First-principles data

Within DD-RSH-CAM+SOC, CsClF<sub>6</sub> (space group R-3, No. 148) is found to have a calculated band gap of 7.03 eV.

Ba<sub>2</sub>Au<sub>2</sub>Sn (space group Immm, No. 71) ((100) in-plane biaxial strain of +3%) was studied in r2SCAN+SOC, where its mean density of states in a window of roughly ±0.2 eV centred on E<sub>F</sub> equals 0.323 states/eV per atom and its average in-plane stress (tensile positive) equals 1.777 GPa.